Calculated properties

1. Be3Ni4P in Im-3m, No. 229: r2SCAN volume per atom 9.2 Å³ per atom